Calculated properties

[r2SCAN] a-InZnO (In:Zn = 1:2), O atom (bonded to 1 In and 3 Zn; 4.00 Å from the defect) at interstitial H (charge +1; as a hydroxyl; nearest metals Zn at 2.4 Å, Zn at 2.5 Å, Zn at 2.6 Å, Zn at 2.7 Å and In at 2.7 Å) (remark: such values missed their lab check; a learned potential made the glass): quadrupole coupling C_Q of ¹⁷O = -2.89 MHz, field-gradient asymmetry η = 0.81
[HSE06 on r2SCAN geometries] a-InGaO (In:Ga = 1:2), O atom (neighbours Ga at 1.86 Å (which has 5 O), Ga at 1.98 Å (4 O), In at 2.07 Å (5 O); 2.44 Å from the defect) at interstitial H (charge -1; as H on metal; nearest metals Ga at 1.6 Å, Ga at 2.0 Å, Ga at 2.9 Å, Ga at 3.0 Å and In at 3.1 Å) (remark: such values missed their lab check; a learned potential made the glass; usually not the lowest form at this charge): quadrupole coupling C_Q of ¹⁷O = 6.19 MHz, field-gradient asymmetry η = 0.14
[r2SCAN] a-InGaZnO (In:Ga:Zn = 1:4:1), O atom (bonded to 3 Ga; 2.90 Å from the defect) at interstitial H (charge -1; as a hydroxyl; nearest metals Ga at 2.5 Å, Zn at 2.5 Å, Ga at 2.5 Å, Ga at 2.5 Å and Ga at 2.7 Å) (remark: such values missed their lab check; a learned potential made the glass; metals trap two of the electrons, and in HSE06 such forms are almost never as stable as charge +1; includes a lasting rearrangement of the glass): quadrupole coupling C_Q of ¹⁷O = -3.71 MHz, field-gradient asymmetry η = 0.89
[HSE06 on r2SCAN geometries] amorphous In-Ga oxide (In:Ga = 2:1), O atom (bonded to 4 In; 3.56 Å from the defect) at an O vacancy (charge +2; the missing O was bonded to 4 In; nearest metals In at 2.3 Å, In at 2.3 Å, In at 2.5 Å, In at 2.7 Å and Ga at 3.8 Å) (remark: such values missed their lab check; a learned potential made the glass): quadrupole coupling C_Q of ¹⁷O = 2.94 MHz
[r2SCAN] a-InGaO (In:Ga = 1:5), O atom (bonded to 3 Ga at 1.89 to 1.91 Å), sample 3, generated by quenching, no defect introduced (remark: such values missed their lab check; a learned potential made the glass): quadrupole coupling C_Q of ¹⁷O = 5.07 MHz, field-gradient asymmetry η = 0.63
[LAK on r2SCAN geometries] a-GaZnO (Ga:Zn = 5:1), O atom (bonded to 2 Ga and 1 Zn; 3.70 Å from the defect) at an O vacancy holding one H (charge +1; as H on metal; the missing O was bonded to 3 Ga; nearest metals Ga at 1.8 Å, Ga at 2.3 Å, Ga at 3.1 Å, Zn at 3.1 Å and Ga at 3.5 Å) (remark: such values missed their lab check; a learned potential made the glass): quadrupole coupling C_Q of ¹⁷O = 6.00 MHz
[HSE06 on r2SCAN geometries] a-InGaZnO (In:Ga:Zn = 2:1:3), O atom (bonded to 1 In, 1 Ga and 2 Zn at 1.85 to 2.26 Å), sample 6, generated by quenching, no defect introduced (remark: such values missed their lab check; a learned potential made the glass; the sign means little, as η is near 1): quadrupole coupling C_Q of ¹⁷O = -2.13 MHz
[HSE06 on r2SCAN geometries] a-InGaZnO (In:Ga:Zn = 10:1:1), O atom (bonded to 2 In and 1 Ga; 3.15 Å from the defect) at interstitial H (charge -1; as a hydroxyl; nearest metals In at 2.4 Å, In at 2.7 Å, In at 2.8 Å, Ga at 2.9 Å and In at 3.4 Å) (remark: such values missed their lab check; a learned potential made the glass; the structure isn't a minimum in HSE06; it may ionize in a larger cell; metals trap two of the electrons, and in HSE06 such forms are almost never as stable as charge +1; includes a lasting rearrangement of the glass): quadrupole coupling C_Q of ¹⁷O = 5.65 MHz
[LAK on r2SCAN geometries] amorphous In-Ga-Zn oxide (In:Ga:Zn = 5:1:3), O atom (bonded to 2 In and 2 Zn; 3.54 Å from the defect) at an O vacancy holding two H (charge +2; as one H on metal and a hydroxyl; the missing O was bonded to 2 In, 1 Ga and 1 Zn; nearest metals In at 2.2 Å, Zn at 2.2 Å, In at 2.3 Å, Ga at 2.3 Å and In at 3.4 Å) (remark: such values missed their lab check; a learned potential made the glass): quadrupole coupling C_Q of ¹⁷O = -2.52 MHz
[LAK on r2SCAN geometries] a-InGaZnO (In:Ga:Zn = 3:1:2), O atom (bonded to 2 In and 2 Zn; 3.89 Å from the defect) at interstitial H (charge -1; as H on metal; nearest metals Zn at 1.6 Å, Zn at 1.8 Å, Zn at 3.0 Å, Zn at 3.6 Å and Ga at 3.7 Å) (remark: such values missed their lab check; a learned potential made the glass; usually not the lowest form at this charge; includes a lasting rearrangement of the glass; the sign means little, as η is near 1): quadrupole coupling C_Q of ¹⁷O = -1.65 MHz
[HSE06 on r2SCAN geometries] amorphous In-Ga-Zn oxide (In:Ga:Zn = 3:2:1), O atom (bonded to 3 In and 1 Ga; 3.21 Å from the defect) at an O vacancy (charge 0; the missing O was bonded to 1 In, 1 Ga and 1 Zn; nearest metals Zn at 1.6 Å, Ga at 1.6 Å, In at 2.2 Å, Ga at 3.2 Å and Ga at 3.7 Å) (remark: such values missed their lab check; a learned potential made the glass; the sign means little, as η is near 1): quadrupole coupling C_Q of ¹⁷O = 2.75 MHz
[HSE06 on r2SCAN geometries] a-InZnO (In:Zn = 1:1), O atom (bonded to 4 In at 2.09 to 2.33 Å), sample 5, generated by quenching, no defect introduced (remark: such values missed their lab check; a learned potential made the glass): quadrupole coupling C_Q of ¹⁷O = -3.54 MHz
[LAK on r2SCAN geometries] a-InGaO (In:Ga = 3:1), O atom (bonded to 3 In and 1 Ga; 3.24 Å from the defect) at interstitial H (charge -1; as a hydroxyl; nearest metals In at 2.5 Å, In at 2.6 Å, In at 2.8 Å, In at 3.0 Å and In at 3.3 Å) (remark: such values missed their lab check; a learned potential made the glass; it may ionize in a larger cell; metals trap two of the electrons, and in HSE06 such forms are almost never as stable as charge +1): quadrupole coupling C_Q of ¹⁷O = -1.55 MHz
[r2SCAN] InGaZnO4 (amorphous, low density, 5.53 g/cm³), O atom (bonded to 1 Ga and 2 Zn; 3.48 Å from the defect) at interstitial H (charge +1; as a hydroxyl; nearest metals Ga at 2.3 Å, Zn at 2.4 Å, Zn at 2.5 Å, Zn at 2.5 Å and Ga at 2.9 Å) (remark: such values missed their lab check; a learned potential made the glass): quadrupole coupling C_Q of ¹⁷O = 5.39 MHz, field-gradient asymmetry η = 0.37
[r2SCAN] amorphous Ga2O3, O atom (bonded to 3 Ga; 3.02 Å from the defect) at interstitial H (charge +1; as a hydroxyl; nearest metals Ga at 2.5 Å, Ga at 2.5 Å, Ga at 2.8 Å, Ga at 2.9 Å and Ga at 3.2 Å) (remark: such values missed their lab check; a learned potential made the glass; includes a lasting rearrangement of the glass): quadrupole coupling C_Q of ¹⁷O = 5.87 MHz, field-gradient asymmetry η = 0.36
[r2SCAN] a-GaZnO (Ga:Zn = 1:2), O atom (bonded to 1 Ga and 2 Zn; 2.52 Å from the defect) at an O vacancy (charge 0; the missing O was bonded to 4 Zn; nearest metals Zn at 1.7 Å, Zn at 1.8 Å, Zn at 2.0 Å, Zn at 3.1 Å and Zn at 3.3 Å) (remark: such values missed their lab check; a learned potential made the glass): quadrupole coupling C_Q of ¹⁷O = 4.12 MHz, field-gradient asymmetry η = 0.34